With DFT-PBEsol, we obtain for a (100)-oriented film of MnP (about 8 Å thick, with Te for the outermost P) an average DOS within approximately ±0.2 eV of the Fermi level of 0.749 states/eV per atom, a spin polarization near the Fermi level of -33.22 % and a largest on-site spin moment of 2.652 μB.
Calculations on the (10-11) surface of Ni3S2 in R32 (12.2 Å film) with DFT-PBE yield an average DOS within approximately ±0.2 eV of the Fermi level of 0.537 states/eV per atom.
With DFT-PBEsol, we obtain for GeSi2C2Sn in Cm an average DOS within approximately ±0.2 eV of the Fermi level of 0.114 states/eV per atom.
Calculations on a WHfN2(11-20) slab in P-6m2 (5.8 Å film) with revPBE yield an average DOS within approximately ±0.2 eV of the Fermi level of 0.645 states/eV per atom.
Calculations on the (111) facet of awaruite (Ni3Fe) (8.1 Å film) with DFT-PBEsol yield an average DOS within approximately ±0.2 eV of the Fermi level of 0.844 states/eV per atom and a largest on-site spin moment of 2.904 μB.
With BLYP, we obtain for an Al4W(110) slab in I4/m (13.9 Å film) an average DOS within approximately ±0.2 eV of the Fermi level of 0.575 states/eV per atom.
With DFT (LDA), we obtain for an IrMn3(0001) slab in P6_3/mmc (4.0 Å film) (remark: doubtful) an average DOS within approximately ±0.2 eV of the Fermi level of 1.132 states/eV per atom.
With DFT (LDA), we obtain for the (001) surface of NiB in Cmcm (8.9 Å film) an average DOS within approximately ±0.2 eV of the Fermi level of 0.281 states/eV per atom.
Calculations on a (001)-oriented film of WTa2Si6 (about 13 Å thick ({0001} on the underlying hexagonal axes), with Nb for the outermost Ta) with DFT-PBE yield an average DOS within approximately ±0.2 eV of the Fermi level of 0.542 states/eV per atom.
Calculations on a (10-10)-oriented film of TaN (about 8 Å thick) with DFT-PBE yield an average DOS within approximately ±0.2 eV of the Fermi level of 0.405 states/eV per atom.
Calculations on a PtNi(11-20) slab in R-3m (8.0 Å film) with DFT-PBE yield an average DOS within approximately ±0.2 eV of the Fermi level of 1.630 states/eV per atom, a spin polarization near the Fermi level of -57.54 % and a largest on-site spin moment of 0.912 μB.
With DFT-r2SCAN, we obtain for a L10 NiFe(110) slab in P4/mmm (5.2 Å film) an average DOS within approximately ±0.2 eV of the Fermi level of 0.828 states/eV per atom, a spin polarization near the Fermi level of -65.26 % and a largest on-site spin moment of 3.174 μB.
With DFT-PBE, we obtain for TaZrLi in P6_3/mmc an average DOS within approximately ±0.2 eV of the Fermi level of 1.487 states/eV per atom.
Calculations on an Al3CuNi(11-20) slab in P3m1 (8.1 Å film) with DFT (LDA) yield an average DOS within approximately ±0.2 eV of the Fermi level of 0.325 states/eV per atom.
Calculations on a WP(110) slab in I4_1md (3.4 Å film) with DFT-PBEsol yield an average DOS within approximately ±0.2 eV of the Fermi level of 1.056 states/eV per atom.
Calculations on WMo2 in P-3m1 with DFT-PBEsol yield an average DOS within approximately ±0.2 eV of the Fermi level of 0.563 states/eV per atom and a Fermi velocity averaged over the Fermi surface of 7.550 10⁵ m/s.
With RPBE, we obtain for the (010) surface of PdTeSe in C2/m (5.9 Å film) (remark: doubtful) an average DOS within approximately ±0.2 eV of the Fermi level of 0.347 states/eV per atom.
Calculations on the (001) surface of MgPt2Al in P21 (14.9 Å film) with DFT-PBEsol (remark: doubtful) yield an average DOS within approximately ±0.2 eV of the Fermi level of 0.344 states/eV per atom.
With DFT-PBEsol, we obtain for a MoGeSi(110) slab in I4mm (4.6 Å film) an average DOS within approximately ±0.2 eV of the Fermi level of 0.738 states/eV per atom.
Calculations on an YLa(11-20) slab in R3m (3.7 Å film) with DFT-r2SCAN yield an average DOS within approximately ±0.2 eV of the Fermi level of 2.316 states/eV per atom.
With DFT-PBE, we obtain for an Al2Ti(010) slab in Cmmm (18.2 Å film) an average DOS within approximately ±0.2 eV of the Fermi level of 0.471 states/eV per atom.
With DFT (LDA), we obtain for a Sn8PdPt(100) slab in C222 (13.1 Å film) an average DOS within approximately ±0.2 eV of the Fermi level of 0.519 states/eV per atom.
With DFT-PBEsol, we obtain for the (100) surface of SnSi2CGe2 in Imm2 (5.6 Å film) an average DOS within approximately ±0.2 eV of the Fermi level of 0.299 states/eV per atom.
Calculations on a (111)-oriented film of Bi2Au (about 8 Å thick, with Sn for the outermost Bi) with DFT-PBE (remark: doubtful) yield an average DOS within approximately ±0.2 eV of the Fermi level of 0.301 states/eV per atom.